Calculated properties

1. rutile-type SiO2(100) surface, 8.5 Å film: optB88-vdW electron affinity 4.48 eV [measured: SiO2 (phase not stated): electron affinity 0.9 eV]
2. Au [No. 225]: GGA-PBE density of states within about 0.4 eV of the Fermi energy 0.315 states/eV per atom
3. Li7 Pb2 [No. 65]: r²SCAN+rVV10 density of states within about 0.4 eV of the Fermi energy 0.169 states/eV per atom
4. Zr2Ta3C5 [C2/m]: GGA-PBEsol a 10.61 Å, cell parameter along the b axis 3.201 Å, length of lattice vector c 7.851 Å, lattice parameter β (conventional cell) 119.6 °
5. Cl1 Ge2 N1 [No. 31], ultrathin sheet, 2 layers: LDA calculated minimum direct energy gap 1.052 eV
6. Br1 O1 Ti1 [No. 59], ultrathin sheet, 1 layer: LDA (remark: doubtful) cleaving energy 0.15 J/m²
7. S1 Se5 Sn3 [No. 8], ultrathin sheet, 4 layers: r²SCAN+D3(BJ) (remark: doubtful) ionization potential (IP) 6.16 eV
8. ordered In0.25Ga0.75S [No. 156], neutral vacant sulfur site (site 3 of 4), 32-atom cell, from the pure elements: PBE+rVV10L (remark: doubtful: it includes the strain energy of another functional's geometry) E_form 3.00 eV
9. B1 Co1 Fe1(110) surface [No. 69], 7.1 Å film: GGA-PBE density of states within about 0.2 eV of the Fermi energy 0.733 states/eV per atom, spin polarisation of the electronic states near the Fermi level -35.57 %, max. atomic spin moment m_s 2.902 μB
10. Bi3 Sb1 Se2 Te4, ultrathin sheet: GGA-PBE (remark: doubtful) electron affinity 4.72 eV
11. Li1 O6 Sb1 Sr3 [No. 167], zinc incorporated on the lithium sublattice, 1 in 4: GGA-PBE a 9.929 Å, length of lattice vector c 11.38 Å, average nearest-neighbor distance at the 6-coordinate dopant site 2.284 Å, relative change in volume per atom 1.588 %
12. Al5 As4 Ga1 P2 [No. 8], neutral arsenic on the phosphorus site, 36-atom cell: GGA-PBE avg. 1NN radial relaxation around the defect (+ outward, − inward) 0.066 Å, max. displacement of host atoms 0.071 Å